DFT-PBEsol run on MoSiC2 in P63mc, neutral C interstitial, 32-atom cell finished: near-Fermi-level density of states (DOS, window half-width ≈ 0.4 eV) = 0.410 states/eV per atom
DFT-PBEsol run on monoclinic HZO (HfZrO4) in P2_1/m, (010) face, film 5.4 angstroms in thickness finished: ionization potential = 6.61 eV
DFT-PBEsol run on hexagonal palladium(II) selenide (PdSe) in P6_3/mmc finished: near-Fermi-level density of states (DOS, window half-width ≈ 0.2 eV) = 0.459 states/eV per atom, ⟨v_F⟩ = 4.867 10⁵ m/s
DFT-PBE run on rhombohedral Ag1 Cu3 Pt1 in R3m, (11-20) face, film 8.2 angstroms in thickness (remark: doubtful) finished: near-Fermi-level density of states (DOS, window half-width ≈ 0.2 eV) = 0.473 states/eV per atom
SevenNet-l3i5 (machine-learned potential) run on monoclinic Bi4 Cl1 O4 P1 in C2/m finished: lowest zone-centre optic mode frequency (negative when imaginary) = 22.58 cm⁻¹
DFT-PBE run on cubic sodium bismuthide (Na3Bi) in Fm-3m, (110) face, film 8.1 angstroms in thickness (remark: doubtful: it includes the strain energy of another functional's geometry) finished: surface energy γ = 0.41 J m-2
hybrid DFT (HSE06) run on triclinic As2 In3 Sb1 in P1, Ga_In center (site 4 of 6), on 1 of 12 sublattice sites (remark: doubtful: the step to a band edge, which was taken from another method's bands, may not hold here) finished: theoretical E_gap (HOMO-LUMO) = 0.117 eV
DFT-PBEsol run on Pt7Au in Fm-3m, neutral Au-on-Pt antisite (next to 12 Pt), 32-atom cell, Au-rich finished: defect formation energy = 0.35 eV
vdW-DF-cx run on tetragonal Hf1 N2 Zr1 in I4_1/amd, (001) face, film 4.5 angstroms in thickness finished: theoretical bandgap = 0.00 eV
DFT-PBE run on FeCoNi2 in Pmm2, (110) surface, 6.1 Å film finished: net magnetization = 1.47 Bohr magnetons per atom
HSEsol run on trigonal Cd2 Se1 Te1 in P3m1, Bi_Te center, on 1 of 9 sublattice sites (remark: doubtful) finished: net magnetic moment of the simulation cell (spin only) = 2.997 μ_B
DFT-PBE run on rhombohedral Ge1 Mg2 O6 Sn1 in R3, Vac_Sn^0 center, 40-atom supercell, referenced to the pure elements (remark: doubtful) finished: defect formation energy = 9.61 eV
DFT-PBEsol run on Ti3Ta2NbC6 in P2/m finished: volume per atom = 10.5 Å³ per atom
SevenNet-l3i5 (machine-learned potential) run on monoclinic Al1 Ga5 N6 in Cm finished: volume per atom = 11.5 Å³ per atom
DFT-PBEsol run on Sc2In in P63/mmc, (10-10) surface, 12.9 Å film finished: near-Fermi-level density of states (DOS, window half-width ≈ 0.2 eV) = 1.031 states/eV per atom
DFT-PBE run on 4H-elemental silver, (0001) face, film 7.3 angstroms in thickness (remark: doubtful: the k-mesh, or the interpolation on it, may be too coarse) finished: work function = 4.45 eV; vs observed: Ag (Fm-3m): work function 4.3 eV (approximate)
DFT-PBEsol run on InGa2Al3N6 in P3m1 finished: theoretical widest DOS gap near the Fermi level E_F = 1.206 eV, theoretical E_gap (HOMO-LUMO) = 1.206 eV
hybrid DFT (HSE06) run on orthorhombic Mo1 O8 Sn3 in Cmmm, P_O center (site 1 of 3), 6.25% P doping finished: net magnetic moment of the simulation cell (spin only) = 1.053 μ_B, maximum local spin moment = 0.359 μ_B
DFT-PBEsol run on trigonal As1 Ga2 N1 in P3m1 finished: volume per atom = 16.6 Å³ per atom
HSE06@PBE run on cubic K2SiF6 in Fm-3m, (110) surface, 8.8 Å film finished: conduction band minimum below the vacuum level = 1.37 eV
HSEsol run on trigonal Mo1 Se1 Te3 W1 in P3m1 finished: theoretical widest DOS gap near the Fermi level E_F = 1.055 eV, theoretical E_gap (HOMO-LUMO) = 1.055 eV
HSE06@PBE run on Ga2 S1 Te1, two-dimensional (2D) nanosheet (remark: doubtful) finished: ionization potential = 5.91 eV
DFT (r2SCAN) run on trigonal Cd2 Cl1 P1 in P3m1, (11-20) face, film 8.6 angstroms in thickness (remark: doubtful: it includes the strain energy of another functional's geometry) finished: surface energy γ = 0.24 J m-2
DFT-PBE run on TlPbI3 in Cmcm, Se substituting for I (site 1 of 2), 8.33% Se (remark: doubtful) finished: net magnetic moment of the simulation cell (spin only) = 0.001 μ_B, maximum local spin moment = 0.000 μ_B
DFT-PBE run on tetragonal hafnium titanate (HfTiO4) in P4/nbm finished: volume per atom = 10.5 Å³ per atom
DFT-PBEsol run on rhombohedral Al4 Ni1 Pt3 in R3, Vac_Ni^0 center, -0.5% equibiaxial strain in (0001) ∥ cubic {111}, supercell size: 32 atoms (remark: doubtful) finished: near-Fermi-level density of states (DOS, window half-width ≈ 0.4 eV) = 0.205 states/eV per atom
DFT-PBE run on trigonal Lu1 Ni3 Sb3 Y2 in P3m1, (11-20) face, film 4.5 angstroms in thickness finished: avg. NN distance r_NN = 2.544 Å, extent of the slab's atomic coordinates along the surface normal = 2.355 Å, shortest interatomic distance = 2.449 Å
DFT-PBEsol run on rhombohedral Al1 As2 Cu1 Li2 in R3m, (11-20) face, film 8.3 angstroms in thickness finished: conduction band minimum below the vacuum level = 3.44 eV
SCAN run on LuAu2In in Fm-3m finished: near-Fermi-level density of states (DOS, window half-width ≈ 0.4 eV) = 0.351 states/eV per atom
SevenNet-l3i5 (machine-learned potential) run on orthorhombic O6 Si2 Ti1 in C222, Vac_Si^0 center, 36-atom supercell, referenced to the pure elements finished: defect formation energy = 13.23 eV
DFT (r2SCAN) run on AuAg9In2 in P4/mmm, Pb substituting for In, 1 in 4 (remark: doubtful) finished: near-Fermi-level density of states (DOS, window half-width ≈ 0.4 eV) = 0.295 states/eV per atom
DFT-PBE run on wurtzite beryllia finished: theoretical bandgap = 7.43 eV; vs observed: band gap 10.5 eV